Computed values

Formula	Symmetry	Case	Theory	Calculated band gap [eV]
hexagonal KSn₂SbF₂	P6̄m2	at 2 GPa	rev-vdW-DF2	0.00
InBiGaAlSb4	Ama2	-	r²SCAN	0.00
MnCoS2	R-3m	+1% uniaxial strain along [0001]	LDA	0.00
monoclinic Pb₂ZrGeN₄	Cm	-	HSE06	2.41
HfSnO4	P-4m2	-	GW (G₀W₀@PBE)	2.91
Pd₂TeSeS₂	-	ultrathin sheet, +2% biaxial strain in its plane	PBE0@PBE	2.31
monoclinic TaNbO₅	P2₁/m	+1.6% biaxial strain in the (001) plane	HSE06@PBE	4.20
hexagonal LiCo₆Bi₄	P6̄m2	-	GGA-PBE	0.00